First-principles data

Task: estimate the rev-vdW-DF2 result for an ordered monolayer of the amine C10H6F17N (R-NH2 → RNH2*, R = 1H,1H,2H,2H-perfluorodecyl) on alpha-phase Al$_2$O$_3$ with a clean exposed (1$\bar{1}$02) plane (3.08 molecules per nm², 3 per cell) (remark: not checked against measurements).
Answer: grafting energy per molecule from the vapour onto the ungrafted surface (favourable when negative) -2.42 eV and reaction energy per unit area relative to the uncoated surface and gas-phase molecules (negative = favorable) -7.5 eV/nm²

Q: What does TASK on r²SCAN+rVV10 geometries give for a shorted capacitor of tetragonal (P4mm) PbZr0.5Ti0.5O3 (001) between TiC(001) electrodes (16 cation planes thick, ending in (Zr,Ti)O2 below and PbO above, ordered alloy, rock-salt TiC strained to fit the film, abrupt single-domain model) (remark: not checked against measurements; the electrode is strained by up to 7.7%; carriers spilled into the film in r2SCAN+rVV10, so barriers and fields reflect a pinned band edge, not the interface)?
A: The polarisation-induced change in mean electron barrier Δφ$_n$ (both interfaces, up state minus down state) is -0.43 eV.

Task: estimate the PBEsol (partly with r²SCAN force constants) + T-matrix result for niobium at a substitutional site in diamond (C) (charge +1, Nb relaxed off the site) (remark: not checked against measurements; from a small supercell, whose images affect the defect strongly).
Answer: ν$_{res}$, lowest resonant scattering frequency of phonons, sharp or broad, from phase shifts 7.1 THz

Task: estimate the rev-vdW-DF2 result for the band of the O-H stretch of weakly hydrogen-bonded OH bonded to Si (the 2nd highest in wavenumber of 3 such; one mode per cell) at the reacting site after the step O-H* + HfI4 → O-HfI3* + HI on α-cristobalite SiO$_2$(101) surface with 4.9 single silanol groups per nm² (1.6 nm² cell) (remark: not checked against measurements; the product may have lower forms).
Answer: integrated IR absorption intensity per cell, polarised along the surface normal 130 km/mol

Q: What does PBE0-D3(BJ) on r²SCAN+rVV10 geometries give for the reaction Si-O + H2S → Si-SH + H-O of one molecule with one Si-O bond in OSG network (SiCOH) of composition Si$_{30}$C$_{10}$O$_{55}$H$_{30}$ with a third as many CH3 groups as silicon atoms (at one 1.62 Å bond picked as typical, with the attacked Si bonded to 4 O, and the leaving O to 2 Si at an angle of 137° to the bond) (remark: not checked against measurements; the glass is a bond-switching model)?
A: The pre-reaction complex (PRC) formation energy from the free gas molecule and the empty glass host is -0.08 eV.

Q: What does r²SCAN ΔSCF give for an In atom (neighbours O at 2.06, 2.06, 2.11, 2.22 and 2.25 Å; nearest metal Zn at 3.11 Å; 2.53 Å from the defect) at interstitial H (charge +1; as a hydroxyl; nearest metals Zn at 2.5 Å, In at 2.5 Å, In at 2.8 Å, In at 2.9 Å and Ga at 2.9 Å) in amorphous indium gallium zinc oxide with an atomic ratio of In:Ga:Zn = 3:1:2 (remark: not checked against measurements; a learned potential made the glass; without the cell's charged background, about 0.2 eV higher per unit of positive charge)?
A: The XPS chemical shift ΔE$_b$ of the In 3d level relative to its mean in the defect-free film is 0.58 eV.

Task: estimate the r²SCAN result for an O atom (bonded to 3 Ga; 3.86 Å from the defect) at an O vacancy with one H 3.0 Å away (charge -1; as H on metal; the missing O was bonded to 3 Ga; the metals nearest to the vacant site are Ga at 1.4 Å, Ga at 1.7 Å, Ga at 2.2 Å, Ga at 3.5 Å and Ga at 3.5 Å) in a-InGaO (In:Ga = 1:5) (remark: such values missed their lab check; a learned potential made the glass; metals trap two of the electrons, and in HSE06 such forms are almost never as stable as charge +1; includes a lasting rearrangement of the glass).
Answer: ¹⁷O quadrupole coupling constant (C_Q) 5.02 MHz and EFG asymmetry parameter η 0.44

Task: estimate the PBEsol ΔSCF on r²SCAN+rVV10 geometries result for a Si atom (bonded to N and 3 C) of intact adsorbed SiMe3(NMe2) on bare Cu(100) slab (coverage 0.99 per nm²) (remark: its lab check passed, but had no case like this; the hole is probably overscreened in this small cell).
Answer: E$_B$(Si 2p3/2) (E$_F$ = 0, calibrated to one experimental line) 101.10 eV

Task: estimate the harmonic transition-state theory on rev-vdW-DF2 result for the reaction H2O* + O* → 2 OH* on Si-terminated Mo3Si(110) precovered with 11.8 O per nm² (1.35 nm² cell) (remark: this method missed its lab check on clean surfaces' barriers; the surface itself rearranges; the layer has a lower arrangement that the search missed; the layer rearranges into a higher form than its reference, and a lower one may exist).
Answer: log10 of the reverse rate constant in s⁻¹ at 300 °C, per site at unit coverages 3.6

Q: What does r²SCAN + transition-state theory give for interstitial Cl in amorphous InGaZnO4 (cooled at 270 K/ps) (mean over sites) (remark: a learned potential made the glass; not checked against measurements; a lower hop is often missed; one hop doesn't show how mobile it is)?
A: The log10 of the Cl hopping rate in s⁻¹ over the lowest barrier, charge state -1, at 100 °C is 0.3, the log10 of the Cl hopping rate in s⁻¹ over the lowest barrier, charge state -1, at 250 °C is 3.8 and the log10 of the Cl hopping rate in s⁻¹ over the lowest barrier, charge state -1, at 400 °C is 5.8.

Q: What does DFT-LDA give for Sn-doped polar orthorhombic HfO$_2$ (Pca2₁) with Sn on 6.25% of cation sites ((001) film at 0% biaxial strain, one quasi-random Hf30Sn2O64 cell, single domain, axis 1 the long one and 3 along the polarization as counted from fluorite) (remark: not checked against measurements)?
A: The stiffness tensor element c$_{11}$ is 411 GPa, the stiffness tensor element c$_{22}$ is 414 GPa, the stiffness tensor element c$_{33}$ is 399 GPa, the stiffness tensor element c$_{23}$ is 137 GPa, the stiffness tensor element c$_{13}$ is 125 GPa and the stiffness tensor element c$_{12}$ is 165 GPa.

Task: estimate the HSE06 on r²SCAN geometries result for an O atom (bonded to 3 In; 2.95 Å from the defect) at interstitial H (charge -1; as H on metal; nearest metals In at 1.9 Å, In at 1.9 Å, In at 2.3 Å, In at 3.0 Å and Zn at 3.6 Å) in a-InZnO (In:Zn = 5:1) (remark: such values missed their lab check; a learned potential made the glass; usually not the lowest form at this charge).
Answer: ¹⁷O quadrupole coupling constant (C_Q) 4.92 MHz